Computed values

Crystal; Symmetry; Case; Functional; Remark; Result; measured
PbFI; -; two-dimensional (2D) nanosheet, both in-plane lattice constants changed by +1.5%; GGA-PBE; -; theoretical direct gap E_g,dir 2.630 eV; -
Au5Cu3Sn8; #12; -; GGA-PBE; -; frequency of the lowest Γ-point optical mode (negative values denote imaginary frequencies) 28.62 1/cm; -
InSbSe2Te; R3m; +1% biaxial strain in the (0001) plane; LDA (VWN); doubtful: the gap is so narrow that the bands may be crossed or inverted; theoretical bandgap energy 0.1 eV; -
AgAsO3; #15; strained +1.8% in shear between [100] and [010]; PBE0@PBE; -; theoretical direct gap E_g,dir 3.082 eV; -
LaHfN2; #123; -; GGA-PBEsol; -; "a-axis lattice constant 3.458 Å; unit-cell parameter c 4.871 Å; crystal density 9.845 g/cm^3; mean nearest-neighbor separation 2.436 Å"; -
wurtzite ZnSe; P63mc; -; GW (G₀W₀@PBE); -; theoretical direct gap E_g,dir 2.360 eV; band gap 2.8 eV (wurtzite)
NbWCo6; #187; under biaxial strain of -1.2% in the (0001) plane; GGA-PBE; -; DOS near E_F (about ±0.2 eV) 0.941 states/eV per atom; -
GaBNSb; #156; -; r2SCAN+rVV10; -; DOS near E_F (about ±0.2 eV) 0.306 states/eV per atom; -
Li2AgHF2; #164; under biaxial strain of -1.5% in the (0001) plane; GGA-PBEsol; -; ε_⊥ (normal to the (0001) plane) 0.738 %; -
CrPt2CoO4; #12; under biaxial strain of +0.75% in the (001) plane; GGA-PBEsol; doubtful; "DOS near E_F (about ±0.2 eV) 0.203 states/eV per atom; near-E_F spin polarization -3.43 %; E_strained − E_unstrained 1.547 meV per atom"; -
Ga4Te2SeS; #8; -; SCAN; doubtful: it includes the strain energy of another functional's geometry; E_f -0.5 eV atom⁻¹; -
NbMoS2Se2; #187; under biaxial strain of +1.5% in the (0001) plane; DFT-LDA; -; DOS near E_F (about ±0.2 eV) 0.489 states/eV per atom; -
Al5ZnO8; #216; -; MACE-MPA-0 (machine-learned potential); -; bulk modulus B_0 206 GPa; -
WGeSi; I4mm; -; GGA-PBE; -; "elastic stiffness c13 88.18 GPa; elastic stiffness c33 390.9 GPa; elastic stiffness c44 159.7 GPa; Poisson's ratio from the Hill-averaged bulk and shear moduli 0.181; longitudinal sound speed in the polycrystalline material 5.990 km s⁻¹; v_t (polycrystal) 3.737 km s⁻¹"; -
CaTiB4C4; #83; under biaxial strain of -2% in the (001) plane; vdW-DF; -; DOS near E_F (about ±0.2 eV) 0.139 states/eV per atom; -
LaTaO4; P-4m2; -; AM05; -; theoretical bandgap energy 2.0 eV; -